DFT results

Calculations on a film of half-Heusler TaRuSb(110) on tetragonal CuGaS$_2$(110) with r²SCAN+rVV10 yield a W$_{sep}$ of 1.58 J/m2, a closest atomic contact across the interface of 2.41 angstrom and a dipole potential step across the interface of -0.849 eV.